DFT results

UIrGe in No. 62
functional: DFT-r2SCAN
per-atom electron population of the occupied Ge(4s) states: 1.3
occupied Ge 4s band center relative to the Fermi level: -9.31 eV
per-atom electron population of the occupied Ge(4p) states: 2.6
occupied Ge 4p band center relative to the Fermi level: -3.55 eV

InCrF4 in No. 15
functional: r2SCAN+U
per-atom electron population of the occupied In(5s) states: 1.7
occupied In 5s band center relative to the valence band maximum: -2.11 eV
per-atom electron population of the occupied In(5p) states: 0.6
occupied In 5p band center relative to the valence band maximum: -4.30 eV
per-atom electron population of the occupied Cr(3d) states: 3.9
occupied Cr 3d band center relative to the valence band maximum: -4.17 eV

Sc2CuGa3 in Pmm2
functional: DFT-r2SCAN
per-atom electron population of the occupied Sc(3d) states: 1.9
occupied Sc 3d band center relative to the Fermi level: -1.90 eV
per-atom electron population of the occupied Cu(3d) states: 9.7
occupied Cu 3d band center relative to the Fermi level: -3.40 eV
per-atom electron population of the occupied Ga(4s) states: 1.1
occupied Ga 4s band center relative to the Fermi level: -7.02 eV

La2Rh4Ge3As in P-4m2
functional: DFT-r2SCAN
per-atom electron population of the occupied As(4p) states: 3.4
occupied As 4p band center relative to the Fermi level: -4.12 eV